Ca₆TiO₈ (Fm3̄m, No. 225) | r2SCAN | density: 3.31 g/cm³ | energy above competing phases: 15 meV/atom | cohesive energy: 5.94 eV/atom